DFT results

According to r2SCAN+rVV10, the reaction Ru(tmm)(CO)3 → Ru(tmm)(CO)2* + CO* (Ru(tmm)(CO)3 = tricarbonyl(trimethylenemethane)ruthenium) at a full inhibitor layer of isopropanol (bound by iPrOH → C3H7O* + ½ H2; 3.8 per nm²), less one molecule per cell, on clean (0001) surface of ruthenium (1.57 nm² surface unit cell) (remark: an unconfirmed saddle; the inhibitors move aside, over an unknown barrier) has a shorter of the two Ru-C distances involved in the reaction at the transition state of 2.41 Å, a reacting Ru-C distance at the transition state (longer of two) of 3.41 Å and a reacting Ru–Ru distance in the transition state of 2.79 Å.
According to r2SCAN+rVV10, the reaction Ru(tmm)(CO)3 → Ru(tmm)(CO)2* + CO* (Ru(tmm)(CO)3 = tricarbonyl(trimethylenemethane)ruthenium) at a full inhibitor layer of iodoethane (bound by EtI → C2H5* + I*; 2.7 per nm²), less one molecule per cell, on clean (111) surface of copper (1.48 nm² surface unit cell) (remark: the inhibitors move aside, over an unknown barrier) has a reacting Ru-C distance at the transition state of 2.45 Å and a reacting C-Cu distance at the transition state of 1.88 Å.
According to r2SCAN+rVV10, the reaction Ru(tmm)(CO)3 → Ru(tmm)(CO)2* + CO* (Ru(tmm)(CO)3 = tricarbonyl(trimethylenemethane)ruthenium) at a full inhibitor layer of butanethiol (bound by BuSH → C4H9* + S* + ½ H2; 2.7 per nm²), less one molecule per cell, on bare W(110) (1.48 nm² cell) (remark: an unconfirmed saddle; the inhibitors move aside, over an unknown barrier) has a reacting Ru-C distance at the transition state of 2.46 Å, a reacting Ru-W distance at the transition state of 2.49 Å and a reacting C-W distance at the transition state of 2.15 Å.
According to r2SCAN+rVV10, the reaction Ru(dmbd)(CO)3 → Ru(dmbd)(CO)2* + CO* (Ru(dmbd)(CO)3 = tricarbonyl(2,3-dimethylbutadiene)ruthenium) at a full inhibitor layer of acetylacetone (enol) (bound by Hacac → C5H7O2* + ½ H2; 3.4 per nm²), less one molecule per cell, on TiN(100) (clean surface) (1.78 nm² surface unit cell) has a reacting Ru-C distance at the transition state of 2.75 Å, a reacting Ru-N distance at the transition state of 4.13 Å and a reacting C-Ti distance at the transition state of 2.41 Å.
At the r2SCAN+rVV10 level, the reaction Ru(tmm)(CO)3 → Ru(tmm)(CO)2* + CO* (Ru(tmm)(CO)3 = tricarbonyl(trimethylenemethane)ruthenium) at a full inhibitor layer of (dimethylamino)trimethylsilane (bound by SiMe3(NMe2) → SiC5H14N* + ½ H2; 2.0 per nm²) on clean (0001) surface of cobalt (1.47 nm² surface unit cell) (remark: the inhibitors move aside, over an unknown barrier) shows a reacting Ru-C distance at the transition state of 2.89 Å, a reacting Ru-Co distance at the transition state of 2.73 Å and a reacting C-Co distance at the transition state of 2.77 Å.
At the r2SCAN+rVV10 level, the reaction Ru(tmm)(CO)3 → Ru(tmm)(CO)2* + CO* (Ru(tmm)(CO)3 = tricarbonyl(trimethylenemethane)ruthenium) at a full inhibitor layer of pyridine (bound by pyridine → C5H4N* + H*; 3.8 per nm²), less one molecule per cell, on bare C54-TiSi2(001) (1.57 nm² cell) (remark: the slab has a lower form) shows a reacting Ru-C distance at the transition state of 2.22 Å, a reacting Ru-Ti distance at the transition state of 3.02 Å and a reacting C-Si distance at the transition state of 1.94 Å.